1. surface-bound CO on the (211) facet of rhodium, lateral cell area: 1.07 nm²: r²SCAN+rVV10//rev-vdW-DF2 (remark: a forced packing, past saturation; the slab's lower magnetic state isn't used) coverage-averaged adsorption energy at 16.9/nm², per adsorbate, negative when stable -1.47 eV